DFT results

Within r2SCAN+D4, ScSiTe (P-3m1) is found to have a shear modulus μ of 18 GPa and an E of 46 GPa.